Computed values

polar orthorhombic (Pca21) ZrO2 with Y on 6.25% of the cation sites and F on 3.12% of the anion sites, stress-free, one quasi-random Zr30Y2O62F2 cell, lowest unconstrained path found for polarization reversal in 32 formula units by LDA (remark: not checked against measurements; its saddle is one of uniform reversal) => energy barrier to polarisation reversal, ΔEb 35.9 meV per formula unit
polar orthorhombic (Pca21) HfO2 with Ce on 6.25% of the cation sites, (001) film at +2% biaxial strain, one quasi-random Hf30Ce2O64 cell, uniform polarization reversal with oxygen crossing the cation planes, through Pbcm by LDA (remark: not checked against measurements) => energy barrier to polarisation reversal, ΔEb 157.7 meV per formula unit, energy of the switched state relative to the initial state, with the dopant sites unchanged -0.1 meV per formula unit, ferroelectric polarization Ps along c, half of the total reversal 2P_s 70.3 μC cm⁻²
wz-AlN with Sc on 33.3% of all cation sites, added plane by plane to adjacent (0001) layers, stress-free, Al32Sc16N48 cell, uniform polarization reversal through the layered hexagonal structure by HSE06 on r2SCAN+rVV10 geometries (remark: not checked against measurements) => energy barrier to polarisation reversal, ΔEb 94.1 meV per formula unit
polar orthorhombic (Pca21) Hf0.5Zr0.5O2 with Gd on 12.5% of the cation sites and compensating vacancies on 3.12% of the O sites, stress-free, one quasi-random Hf14Zr14Gd4O62 cell, lowest unconstrained path found for polarization reversal in 32 formula units by PBEsol (remark: not checked against measurements) => energy barrier to polarisation reversal, ΔEb 62.2 meV per formula unit
Si-doped polar orthorhombic HfO2 (Pca2₁) with Si on 6.25% of cation sites, (111) film at +2% biaxial strain, one quasi-random Hf30Si2O64 cell, uniform polarization reversal with the polar and spacer layers swapping roles by LDA (remark: not checked against measurements; the polar phase is strongly distorted; another path to the same state is lower) => energy barrier to polarisation reversal, ΔEb 51.5 meV per formula unit
wurtzite AlN with Y on 33.3% of the cation sites, stress-free, one quasi-random Al32Y16N48 cell, uniform polarization reversal through the layered hexagonal structure by r2SCAN (remark: not checked against measurements) => energy barrier to polarisation reversal, ΔEb 214.2 meV per formula unit, energy of the switched state relative to the initial state, with the dopant sites unchanged 1.3 meV per formula unit
Ti-doped polar orthorhombic Hf0.5Zr0.5O2 (Pca2₁) with Ti on 9.38% of cation sites, stress-free, one quasi-random Zr15Hf14Ti3O64 cell, uniform polarization reversal with oxygen crossing the cation planes, through Pbcm by HSE06 on r2SCAN+rVV10 geometries (remark: not checked against measurements) => energy barrier to polarisation reversal, ΔEb 162.5 meV per formula unit
Gd-substituted polar orthorhombic HfO2 with Gd on 12.5% of cation sites and 3.12% of the O sites vacant to compensate it, stress-free, one quasi-random Hf28Gd4O62 cell, lowest unconstrained path found for polarization reversal in 32 formula units by r2SCAN+rVV10 (remark: not checked against measurements; the saddle is unconfirmed) => energy barrier to polarisation reversal, ΔEb 40.0 meV per formula unit
Ti-doped polar orthorhombic ZrO2 (Pca2₁) with Ti on 6.25% of cation sites, (111) film at 0% biaxial strain, one quasi-random Zr30Ti2O64 cell, uniform polarization reversal with oxygen crossing the cation planes, through Pbcm by HSE06 on r2SCAN+rVV10 geometries (remark: not checked against measurements) => energy barrier to polarisation reversal, ΔEb 153.4 meV per formula unit
polar orthorhombic (Pca21) HfO2 with Ta on 3.12% of the cation sites and N on 1.56% of the anion sites, stress-free, one quasi-random Hf31TaO63N cell, uniform polarization reversal with the polar and spacer layers swapping roles by HSE06 on r2SCAN+rVV10 geometries (remark: not checked against measurements; may be too low, as this method's own top may lie elsewhere; another path to the same state is lower) => energy barrier to polarisation reversal, ΔEb 45.9 meV per formula unit
Sc-substituted polar orthorhombic Hf0.5Zr0.5O2 with Sc on 6.25% of cation sites and 1.56% of the O sites vacant to compensate it, (001) film at +2% biaxial strain, one quasi-random Hf15Zr15Sc2O63 cell, lowest unconstrained path found for polarization reversal in 32 formula units by LDA (remark: not checked against measurements; the path passes a structure below both polar states) => energy barrier to polarisation reversal, ΔEb 19.4 meV per formula unit
charge-compensated Gd/Ti co-doped polar orthorhombic Hf0.5Zr0.5O2 (Pca2_1) with Gd on 6.25% and Ti on 3.12% of cation sites and vacancies on 1.56% of O sites, stress-free, one quasi-random Zr15Hf14Gd2TiO63 cell, uniform polarization reversal with oxygen crossing the cation planes, through Pbcm by PBEsol (remark: not checked against measurements) => energy barrier to polarisation reversal, ΔEb 137.9 meV per formula unit, energy of the switched state relative to the initial state, with the dopant sites unchanged 8.3 meV per formula unit, ferroelectric polarization Ps along c, half of the total reversal 2P_s 67.3 μC cm⁻²